compound; space group; case; method; remark; result
gas-phase dissociation SiCl2(py) → SiCl(py) + Cl; -; py: pyridine; ωB97M-V//ωB97X-D3(BJ); not checked against measurements; bond dissociation energy at 0 K 4.18 eV
zinc-blende GaAs; -; Bi substituting for Ga, zero net charge; HSE06; from a small supercell, whose images affect the defect strongly; "Bi–As distance to the 4 nearest As neighbors 2.77 Å; radial force constant k_r between Bi and each of its 4 nearest As neighbours 5.8 eV/Å²"
(P, N)-codoped TiO2 in the α-PbO2 structure (1 P_Ti + 1 N_O in 8 f.u.); -; lowest-energy configuration found, zero stress; PBEsol; "the same calculation in r2SCAN+rVV10 missed its lab check; these methods wrongly put other TiO2 phases below rutile; the α-PbO2-type cell's phonons weren't tested"; total energy with respect to the rutile phase 31.7 meV per formula unit
4H-SiC; #186; Fe substituting for Si, at the 2b Wyckoff position with 4 C nearest neighbours, average distance 1.89 Å; DD-RSH-CAM; "less sure for a partly filled d or f shell; a charge may not be stable; this method missed its lab check"; "(1-/2-) thermodynamic transition level above the valence band edge 3.26 eV; (1-/2-) thermodynamic transition level below the conduction band edge 0.08 eV"
Si2N2O; #36; N vacancy, charge 0, spin 1/2, about C1 symmetry, nucleus: Si with 1 O at 1.63 Å and 2 N at 1.72 to 1.75 Å, 3.22 Å from the atom with the most spin; HSE06; "a lower, rearranged state exists; the state is in doubt; the isotropic part lacks core polarization"; "²⁹Si HFC A_xx (principal value of smallest magnitude) -328 MHz; ²⁹Si hyperfine parameter A_2 (principal values ordered by magnitude) -330 MHz; ²⁹Si HF tensor principal value A_ii (largest in magnitude) -391 MHz"
isolated neutral Mg–Sc atom pair; -; spin-polarized (unrestricted), lowest state found; scalar-relativistic r2SCAN; -; "⟨S²⟩(R = 1 Å) 3.87; ⟨S²⟩(R = 1.1 Å) 3.83; ⟨S²⟩(R = 1.2 Å) 3.84; ⟨S²⟩(R = 1.3 Å) 3.86; ⟨S²⟩(R = 1.4 Å) 3.88; ⟨S²⟩(R = 1.5 Å) 3.87"
gaseous AlCl2(OMe)⁺; -; doublet, cation of: dichloro(methoxo)aluminium; ωB97X-D3(BJ); -; "central atom–ligand distance d(Al–Cl) 2.024 Å; r(Al-O) 1.835 Å; Cl–Al–Cl angle 142 deg; angle subtended at Al by Cl and O 109 deg"
gaseous Hf(OMe)3⁺; -; singlet, cation of: trimethoxohafnium; ωB97X-D3(BJ); -; "central atom–ligand distance d(Hf–O) 1.875 Å; O–Hf–O angle 113 deg"
amorphous InGaZnO4 (cooled at 3 K/ps); -; "Ga atom (bonded to 4 O; 3.99 Å from the defect) at an O vacancy (charge 0; the missing O was bonded to 1 Ga and 2 Zn; nearest metals Zn at 1.5 Å, Ga at 1.7 Å, Zn at 1.9 Å, Zn at 3.2 Å and Zn at 3.5 Å)"; r2SCAN; "such values missed their lab check; a learned potential made the glass; the sign means little, as η is near 1"; "⁷¹Ga NMR quadrupolar coupling parameter C_Q 17.1 MHz; η (EFG) 0.98"
bare (001) surface of C54-TiSi2; -; "Si atom (in H7NSi3; bonded to 2 H and N, and to Si and Ti of the surface) of reacted trisilylamine (split into H8NSi3 (on Si and Ti) and H (on Si and Ti)), coverage 0.64 × 10¹⁴ cm⁻²"; r2SCAN+rVV10; "the thin slab distorts; the surface is metastable, as it has a lower form; other products may be lower"; "d_min(Si–H) 1.49 Å; length of the longest silicon–hydrogen bond 1.57 Å; bond distance R(Si–N) 1.76 Å; Si–Si bond distance to the substrate surface 2.32 Å; Si–Ti bond length to the surface 2.72 Å; Δz above the uppermost heavy atom of the adsorbate-free surface 1.8 Å"
gaseous ClO⁻; -; singlet, anion of: chlorine monoxide; ωB97X-D3(BJ); -; "charge on the O atom from Hirshfeld population analysis (HPA) -0.64 e; charge on the Cl atom from Hirshfeld population analysis (HPA) -0.36 e"
amorphous oxide with a metal composition of In:Ga:Zn = 4:2:3; -; O atom (bonded to 3 Ga at 1.88 to 1.92 Å), defect-free quenched configuration #4; r2SCAN with semicore states; "such values missed their lab check; a learned potential made the glass"; ¹⁷O quadrupolar coupling constant C_Q 5.51 MHz
YAl3N4; Cm; Ru on Al's site, an ordered alloy, on the 2a site with 4 N neighbours at a mean 1.95 Å; r2SCAN; the spin is unsure; "Ru local moment for q = +2 (PAW sphere) 0.62 μ_B; Ru local moment for q = 0 (PAW sphere) 0.71 μ_B; Ru local moment for q = -1 (PAW sphere) 1.54 μ_B"
HCl-exposed hydroxylated wurtzite ZnO(0001) surface (initially 5.6 bridging OH per nm², 3.7 HCl per nm² adsorbed); -; 1.08 nm² surface cell; RPBE//r2SCAN+rVV10; "a rebuilt layer, which a real surface needn't reach; the polar slab has an unscreened field"; ΔV_vac relative to the unmodified surface, referenced to the bulk-like potential in the slab interior 2.24 eV
gaseous RuOCl⁻; -; quintet, anion of: chlorooxoruthenium; ωB97X-D3(BJ); -; "charge on the Ru atom from Hirshfeld population analysis (HPA) 0.13 e; charge on the O atom from Hirshfeld population analysis (HPA) -0.58 e; charge on the Cl atom from Hirshfeld population analysis (HPA) -0.54 e; Hirshfeld atomic spin population of ruthenium 3.24; Hirshfeld atomic spin population of oxygen 0.64; Hirshfeld atomic spin population of chlorine 0.12"
CuAl2; #140; Sb substituting for Cu; PBEsol; not checked against measurements; "relative formation energy of Sb (most stable site = 0) under extreme Cu-rich conditions, at which a native defect forms at no energy cost 2.06 eV; relative formation energy of Sb (most stable site = 0) under extreme Al-rich conditions, at which a native defect forms at no energy cost 0.73 eV; formation energy above that of the most favorable Sb site, for chemical potentials at the middle of their allowed range 1.40 eV"
the reaction cyclo[CH2CH2CH2CH2CH2CH2CHCH]* → cyclo[CH2CH2CH2CHCH2CH2CHCH]* + H* on Rh(211); -; -; RPBE//rev-vdW-DF2; -; "activation energy from the adsorbed reactant 1.09 eV; saddle-point energy with respect to the gaseous reactant 0.30 eV"
the reaction B2* → 2 B* on Si-terminated PtSi(011) (axes b < a < c); -; -; harmonic transition-state theory on optB88-vdW//rev-vdW-DF2; "the same calculation in rev-vdW-DF2 missed its lab check on barriers; the saddle has no imaginary mode on a rigid slab; the barrier may be too low, as DFT didn't follow the whole path"; "log10(k_f/s⁻¹) at 200 °C -1.6; log10(k_f/s⁻¹) at 300 °C 0.9; log10(k_f/s⁻¹) at 400 °C 2.6; log10 of the reverse reaction rate per site in s⁻¹ at unit coverages and 300 °C 7.0"
Ru(0001)-p(2×2)-O (θ = 1/4, hcp sites); -; "Cl atom (bonded to Si; one of 3 alike) of intact adsorbed SiCl4, coverage 0.99 × 10¹⁴ cm⁻²"; r2SCAN on r2SCAN+rVV10 geometries; at best metastable, as a reacted form is lower; "Bader charge on Cl in the ground state -0.72 e; Bader charge on Cl in the core-hole state, including the charge of the hole -0.05 e; adsorbate's uptake of Bader electrons in response to core ionisation (overstates the charge transfer) 0.49"
strontium-doped ZrO2 in the polar Pca2_1 phase, Sr on 3.12% of cation sites with compensating V_O on 1.56% of O sites; -; (001) film, ε_xx = ε_yy = +2%, single SQS cell (Zr31SrO63); PBEsol; not checked against measurements; "mean static relative permittivity at constant strain 29.4; out-of-plane static relative permittivity of the film, strain-clamped 30.8; mean electronic dielectric constant 5.44; static dielectric constant along the long a axis at fixed strain 24.3; low-frequency dielectric constant along [010], clamped cell 33.0; static dielectric constant along the polar c axis at fixed strain 30.8"
La-doped, O-deficient tetragonal HfO2 (P42/nmc) with La on 6.25% of cation sites and compensating vacancies on 1.56% of O sites; -; ε_xx = ε_yy = -2% referred to the polar phase's (111) plane, this phase's own lowest-energy orientation, one SQS realization, Hf30La2O63; r2SCAN+rVV10; the tetragonal cell is distorted, and is tetragonal only on average; "ECN of La 7.8; mean bond length around La 2.436 Å; ECN of Hf 6.7; mean bond length around Hf 2.131 Å; ECN of O 3.4; mean bond length around O 2.139 Å"
amorphous oxide with a metal composition of In:Ga:Zn = 3:1:2; -; "O atom (bonded to 2 In and 1 Ga; 2.96 Å from the defect) at an O vacancy holding two H (charge +2; as one H on metal and a hydroxyl; the missing O was bonded to 4 In; nearest metals In at 2.0 Å, In at 2.2 Å, In at 2.3 Å, In at 2.5 Å and Ga at 3.5 Å)"; LAK on r2SCAN geometries; "such values missed their lab check; a learned potential made the glass; includes a lasting rearrangement of the glass"; ¹⁷O quadrupolar coupling constant C_Q 4.09 MHz
amorphous Si3N4 at surface coverages of 4.3 nm⁻² for NH2 and 4.3 nm⁻² for NH; -; "band of the symmetric N-H stretch of hydrogen-bonded NH2 bonded to Si (mixed with the antisymmetric N-H stretch of weakly hydrogen-bonded NH2 bonded to Si; one mode per cell), cell area 1.2 nm²"; PBEsol; "such values missed their lab check in r2SCAN+rVV10; one small patch, and a learned potential made the glass"; harmonic frequency 3378 cm^-1
Ni3Si; #221; B interstitial, lowest-energy site, B coordinated by 6 Ni, B from B2H6 with H2 released; PBEsol on rescaled r2SCAN geometries; not checked against measurements; "solution energy without ZPE correction 0.85 eV; solution energy including r2SCAN zero-point energy 0.56 eV"